Computed values

Task: estimate the r²SCAN+rVV10 result for HfSnSe₃ (Pnma, #62).
Answer: mean electron effective mass 0.61 m_e

Task: estimate the r²SCAN result for Ta2NbBe9 (R-3m).
Answer: mean Bader basin volume (Ta) 17.1 Å³, mean Bader basin volume (Nb) 15.9 Å³ and mean Bader basin volume (Be) 8.4 Å³